Calculated properties

Crystal & Symmetry & Case & Theory & Remark & Result \\
\hline
S1 Se3 Y4 & No. 221 & neutral V_Se center, 32-atom cell & r2SCAN & - & mean outward shift of the defect site's first shell of neighbours -0.131 Å; largest shift of a host atom 0.147 Å \\
As3 In5 S3 & No. 6 & neutral V_As center (site 2 of 2), 33-atom cell & r2SCAN & - & mean outward shift of the defect site's first shell of neighbours -0.095 Å; largest shift of a host atom 1.007 Å \\
Ca5 Sr3 & No. 166 & neutral V_Sr center (next to 12 Sr), 32-atom cell & r2SCAN & - & mean outward shift of the defect site's first shell of neighbours -0.006 Å; largest shift of a host atom 0.074 Å \\
Nb13 W3 & No. 38 & neutral V_Nb center (site 7 of 7), 32-atom cell & r2SCAN & - & mean outward shift of the defect site's first shell of neighbours -0.100 Å; largest shift of a host atom 0.127 Å \\
As3 Cs1 Mg2 Zn2 & No. 115 & neutral V_Mg center, 32-atom cell & r2SCAN & - & mean outward shift of the defect site's first shell of neighbours -0.065 Å; largest shift of a host atom 0.166 Å \\
Mg1 Ru2 Ta1 & No. 225 & neutral Mg_Ta center, 32-atom cell & r2SCAN & - & mean outward shift of the defect site's first shell of neighbours 0.033 Å; largest shift of a host atom 0.033 Å \\
Al2 O6 Sn1 Zn1 & No. 146 & neutral Zn_Al center (site 2 of 2), 40-atom cell & r2SCAN & - & mean outward shift of the defect site's first shell of neighbours 0.111 Å; largest shift of a host atom 0.128 Å \\
TlPO3 & P21/c & neutral O vacancy (site 3 of 3), 40-atom cell & HSE06 & - & mean outward shift of the defect site's first shell of neighbours -0.293 Å; largest shift of a host atom 0.894 Å \\
Bi4 In1 Se7 & No. 164 & neutral V_Se center (site 3 of 4), 36-atom cell & r2SCAN+D3(BJ) & - & mean outward shift of the defect site's first shell of neighbours -0.186 Å; largest shift of a host atom 0.187 Å \\
Ge3 Pd1 Pt7 Si5 & No. 6 & neutral V_Si center (site 3 of 5), 32-atom cell & r2SCAN & - & mean outward shift of the defect site's first shell of neighbours 0.019 Å; largest shift of a host atom 0.132 Å \\
Hf3 Pt1 Se8 & No. 164 & neutral Pt_Se center (site 4 of 4), 48-atom cell & r2SCAN+D3(BJ) & - & mean outward shift of the defect site's first shell of neighbours -0.078 Å; largest shift of a host atom 0.107 Å \\
Cr1 O6 Sr2 Ta1 & No. 87 & neutral V_O center (4-fold site), 30-atom cell & r2SCAN & not the ground state & mean outward shift of the defect site's first shell of neighbours -0.038 Å; largest shift of a host atom 0.113 Å \\
C7 Hf3 Nb3 Ti1 & No. 8 & neutral V_C center (site 4 of 7), 42-atom cell & r2SCAN & - & mean outward shift of the defect site's first shell of neighbours 0.126 Å; largest shift of a host atom 0.158 Å \\
N6 Ti4 V1 Zr1 & No. 1 & neutral v_N center (next to 3 Ti, 2 V and 1 Zr), 36-atom cell & r2SCAN & - & mean outward shift of the defect site's first shell of neighbours 0.055 Å; largest shift of a host atom 0.103 Å \\
FeNi2 & P-3m1 & neutral Fe-on-Ni antisite, 27-atom cell & r2SCAN & - & mean outward shift of the defect site's first shell of neighbours 0.008 Å; largest shift of a host atom 0.026 Å \\
Co1 Pt1 Si1 & No. 216 & neutral V_Co center, 24-atom cell & r2SCAN & - & mean outward shift of the defect site's first shell of neighbours 0.013 Å; largest shift of a host atom 0.017 Å \\
Au1 Ir2 La3 Mg3 & No. 157 & neutral Mg_Ir center, 27-atom cell & PBEsol & - & mean outward shift of the defect site's first shell of neighbours 0.136 Å; largest shift of a host atom 0.182 Å \\
Al4 Ir1 Ni2 Ru1 & No. 166 & neutral V_Ir center, 32-atom cell & r2SCAN & - & mean outward shift of the defect site's first shell of neighbours -0.074 Å; largest shift of a host atom 0.074 Å \\
Ba3Hf2ZrO9 & P-3m1 & neutral Ba vacancy (site 2 of 2), 45-atom cell & r2SCAN & - & mean outward shift of the defect site's first shell of neighbours 0.114 Å; largest shift of a host atom 0.126 Å \\
rosiaite-type MnSb2O6 & - & neutral Mn_Sb center, 27-atom cell & r2SCAN & - & mean outward shift of the defect site's first shell of neighbours -0.053 Å; largest shift of a host atom 0.086 Å \\
Ni1 Pt9 Si5 & No. 119 & neutral V_Si center (site 1 of 3), 30-atom cell & PBEsol & - & mean outward shift of the defect site's first shell of neighbours -0.078 Å; largest shift of a host atom 0.142 Å \\
TaNb2Si2 & P4/mbm & neutral Nb vacancy, 30-atom cell & r2SCAN & - & mean outward shift of the defect site's first shell of neighbours -0.138 Å; largest shift of a host atom 0.201 Å \\
Al6 Co5 Pt1 & No. 65 & neutral V_Co center (site 2 of 3), 36-atom cell & PBEsol & - & mean outward shift of the defect site's first shell of neighbours -0.078 Å; largest shift of a host atom 0.106 Å \\
Al3 Ni1 Ti12 & No. 123 & neutral V_Al center (site 2 of 2), 32-atom cell & r2SCAN & - & mean outward shift of the defect site's first shell of neighbours -0.134 Å; largest shift of a host atom 1.882 Å \\
Al2 Co2 Ge1 & No. 164 & neutral Al_Ge center, 30-atom cell & PBEsol & - & mean outward shift of the defect site's first shell of neighbours 0.029 Å; largest shift of a host atom 0.043 Å \\
Rb2KYF6 & P21/c & neutral F vacancy (site 2 of 3), 40-atom cell & HSE06 & doubtful: a label or description may not fit the structure that was computed & mean outward shift of the defect site's first shell of neighbours 0.071 Å \\
Cr1 N4 Ti3 & No. 47 & neutral V_Ti center (site 1 of 2), 32-atom cell & r2SCAN & - & mean outward shift of the defect site's first shell of neighbours 0.053 Å; largest shift of a host atom 0.091 Å \\
W2RuCuAl4 & Pmm2 & neutral Al vacancy (next to 6 Al, 2 Ru and 4 W), 32-atom cell & r2SCAN & - & mean outward shift of the defect site's first shell of neighbours -0.053 Å; largest shift of a host atom 0.231 Å \\
Ge1 Si1 & No. 160 & neutral V_Si center (site 2 of 8), 48-atom cell & r2SCAN & - & mean outward shift of the defect site's first shell of neighbours -0.566 Å; largest shift of a host atom 1.975 Å \\
Ag2 Al1 Ca5 & No. 69 & neutral V_Al center, 32-atom cell & r2SCAN & - & mean outward shift of the defect site's first shell of neighbours 0.067 Å; largest shift of a host atom 0.188 Å \\
In5 Rh2 & No. 12 & neutral V_In center (14-fold site), 28-atom cell & r2SCAN & - & mean outward shift of the defect site's first shell of neighbours -0.041 Å; largest shift of a host atom 0.371 Å \\
Ca1 Mg2 Mn1 Se4 & No. 69 & neutral V_Ca center, 32-atom cell & r2SCAN & - & mean outward shift of the defect site's first shell of neighbours -0.014 Å; largest shift of a host atom 0.400 Å \\